{"formula": "InNbS4", "sg": "P-6m2", "case": "+2.4% biaxial strain in the (0001) plane, other dimensions held", "xc": "DFT-LDA", "density of states within about 0.2 eV of the Fermi level [states/eV per atom]": 1.151}
{"formula": "TaV2NbSi4", "sg": "Pmmm", "case": "on the lattice of TaZr2NbSi4", "xc": "GGA-PBE", "density of states within about 0.2 eV of the Fermi level [states/eV per atom]": 0.757}